{"formula": "Pb2Hg2TmNa3", "sg": "Pn-3m", "xc": "r²SCAN", "enthalpy of formation [eV/atom]": -0.35}
{"formula": "NiNa2O2", "sg": "Cmc21", "xc": "r2SCAN+rVV10", "enthalpy of formation [eV/atom]": -1.41}
{"formula": "CuC2N3", "sg": "Cmcm", "xc": "r2SCAN+rVV10", "enthalpy of formation [eV/atom]": 0.32}
{"formula": "Ba3CN3", "sg": "P63/m", "xc": "r2SCAN+rVV10", "enthalpy of formation [eV/atom]": -0.70}
{"formula": "Ir2Ni4Lu3B3", "sg": "C2", "xc": "r²SCAN", "enthalpy of formation [eV/atom]": -0.67}
{"formula": "LiKI2", "sg": "Pna21", "xc": "r²SCAN", "enthalpy of formation [eV/atom]": -1.52}
{"formula": "NbTi3KO9", "sg": "Pmn21", "xc": "r²SCAN", "enthalpy of formation [eV/atom]": -3.12}
{"formula": "KGeAs", "sg": "P63mc", "xc": "r²SCAN", "enthalpy of formation [eV/atom]": -0.40}
{"formula": "ThRh3B", "sg": "Pm-3m", "xc": "r²SCAN", "enthalpy of formation [eV/atom]": -0.93}
{"formula": "Th3CSb", "sg": "Cmcm", "xc": "r²SCAN", "enthalpy of formation [eV/atom]": -0.65}
{"formula": "Na2SbBr4", "sg": "I4/mmm", "xc": "r2SCAN+rVV10", "enthalpy of formation [eV/atom]": -1.15}
{"formula": "A15 Mo3Al", "sg": "Pm-3n", "xc": "r²SCAN", "enthalpy of formation [eV/atom]": -0.26}
{"formula": "RbAuH4", "sg": "I4/mcm", "xc": "GGA-PBEsol", "enthalpy of formation [eV/atom]": -0.12}
{"formula": "AlYO3", "sg": "R-3c", "xc": "r2SCAN+rVV10", "enthalpy of formation [eV/atom]": -3.69, "experimental value": "AlYO3 (perovskite, Pnma): formation enthalpy -1813.4 kJ/mol (298 K)"}
{"formula": "In5RhLu", "sg": "P4/mmm", "xc": "r²SCAN", "enthalpy of formation [eV/atom]": -0.47}
{"formula": "NiAs-type TiTe", "sg": "P63/mmc", "xc": "GGA-PBE", "enthalpy of formation [eV/atom]": -0.61}